Simulation summary

DFT (PBEsol) predicts that a sheet of VSe2 (on the lattice of NbSe2) has an ionization potential of 5.59 eV.
PBEsol+D3 predicts that a two-dimensional structure of AgBP2S6 (remark: doubtful: it relaxed to a cell whose proportions differ from the given one's by over 8%) has an ionization potential of 5.44 eV.
DFT (PBEsol) gives a two-dimensional structure of tungsten disulfide an ionization potential of 5.74 eV.
hybrid DFT (HSE06) gives a two-dimensional structure of HfZrSe4 (+3% uniaxial strain along a shortest lattice vector) an ionization potential of 5.98 eV.
hybrid DFT (HSE06) predicts that a two-dimensional structure of BiSbSeTe2 (+2% biaxial strain in its plane) (remark: doubtful) has an ionization potential of 5.57 eV.
PBE0@PBE gives a two-dimensional structure of Al4TeSe2S (+2% uniaxial strain in its plane, at right angles to a shortest lattice vector) (remark: doubtful) an ionization potential of 6.08 eV.
DFT (r2SCAN) predicts that a two-dimensional structure of SnPt2S2Te3Se (-1.2% uniaxial strain along a shortest lattice vector) (remark: doubtful) has an ionization potential of 5.53 eV.
DFT (PBEsol) gives a sheet of HfSe2 an ionization potential of 5.46 eV.
PBE+SOC predicts that a two-dimensional structure of ZrSSe has an ionization potential of 5.63 eV.
DFT-LDA gives a two-dimensional structure of HfZrN2Br2 (remark: doubtful) an ionization potential of 6.35 eV.
DFT-LDA gives a two-dimensional structure of WMoS4 (+0.75% uniaxial strain in its plane, at right angles to a shortest lattice vector) an ionization potential of 6.02 eV.
SCAN predicts that a two-dimensional structure of aluminum nitride has an ionization potential of 5.57 eV.
rSCAN predicts that a sheet of GeCrTe3 (+3.2% biaxial strain in its plane) has an ionization potential of 5.52 eV.
DFT (PBE) predicts that a sheet of Bi2Se3 has an ionization potential of 6.00 eV.
DFT (PBEsol) predicts that a two-dimensional structure of GeBi2Te4 has an ionization potential of 5.15 eV.
rSCAN predicts that a two-dimensional structure of platinum disulfide (+2.4% biaxial strain in its plane) has an ionization potential of 6.68 eV.